Computed values

HSE06 run on AlSc2Y2N5 (R3m), +2% strain along the [1-100] axis, no transverse cell relaxation (remark: without LO-TO splitting) finished: top optical phonon = 672 cm⁻¹